Simulation summary

Formula & Space group & Functional & Remark & Magnetic moment [Bohr magnetons per atom] \\
\hline
Bi$_2$Ba$_4$O & I4mm & r2SCAN meta-GGA & - & 0.00 \\
CrTlO$_2$ & P2$_1$/m & r2SCAN+rVV10 & - & 0.00 \\
TiOF2 & I4122 & r2SCAN+U & - & 0.00 \\
La2Pt3Pb2Bi2 & P3m1 & r2SCAN+rVV10 & - & 0.00 \\
TlRh$_3$LaS$_2$ & R$\bar{3}$m & DFT (PBE) & - & 0.00 \\
ZnLiNaCl$_4$ & I$\bar{4}$ & r2SCANh & - & 0.00 \\
lutetium carbodiimide (Lu$_2$(CN$_2$)$_3$) & R$\bar{3}$c & r2SCAN meta-GGA & - & 0.00 \\
Li2Al2SeS3 & Pc & r2SCAN meta-GGA & - & 0.00 \\
Cd2VO3(PO4) & P21/m & r2SCAN+U & - & 0.00 \\
BiCs$_3$Se$_3$ & P2$_1$3 & r2SCAN+rVV10 & - & 0.00 \\
Ru$_3$As$_4$Te$_2$ & P2$_1$/c & r2SCAN+rVV10 & - & 0.00 \\
NiLi$_2$N & P6/mmm & DFT (PBEsol) & - & 0.00 \\
Rh2Pd2PtIn6 & P4/mmm & DFT (PBE) & - & 0.00 \\
BiCs$_4$Br$_3$ & Imma & HSE06+D3 & - & 0.00 \\
Lu$_2$NbO$_6$H & P1 & r2SCAN meta-GGA & - & 0.00 \\
SrLiP & P$\bar{6}$m2 & r2SCAN+rVV10 & - & 0.00 \\
NiTc$_3$Y$_2$P$_4$ & P$\bar{4}$m2 & r2SCAN+rVV10 & the magnetic order is undecided & 0.00 \\
TlCuO3 & R3c & r2SCAN meta-GGA & - & 0.00 \\
BaYMn$_2$O$_6$ & Fm$\bar{3}$m, #225 & r2SCAN meta-GGA & - & 0.70 \\
CoNpSi$_2$ & Cmcm & DFT (PBE) & - & 0.00 \\
TiMn$_2$S$_6$ & P$\bar{3}$m1 & r2SCAN+rVV10 & the magnetic order is undecided & 0.67 \\
Mn$_3$MgSr$_2$Sb$_4$ & C2 & r2SCAN meta-GGA & - & 0.00 \\
CsCd2Br5 & P31m & r2SCAN meta-GGA & - & 0.00 \\
La$_2$CsCl$_7$ & Cmcm & r2SCAN+rVV10 & - & 0.00 \\